Calculated properties

Compound	Case	Functional	Length of the shortest adsorbate-to-surface Ti-O bond [angstrom]
Ti(NMe2)4 adsorbed on Ru(0001), with a quarter layer of O in hcp hollows (2×2)	coverage 0.99 per nm², intact	rev-vdW-DF2	1.98